First-principles data

crystal & symmetry & theory & result \\
\hline
NbBrF8 & C2 & r2SCAN+rVV10 & mass density 3.36 g/cm3; energy above the lowest-energy combination of other phases 13 meV/atom; E$_{coh}$ per atom 3.92 eV per atom \\
U5P2S3 & R-3m & r2SCAN & magnetization M 1.31 Bohr magnetons per atom \\
Be2 H1 Zr1 & No. 187 & PBE & shear elastic modulus 96 GPa; modulus of elasticity in tension 231 GPa \\
CrSiN2 & I-42d & r2SCAN+rVV10 & mass density 4.33 g/cm3; energy above the lowest-energy combination of other phases 165 meV/atom; E$_{coh}$ per atom 5.47 eV per atom \\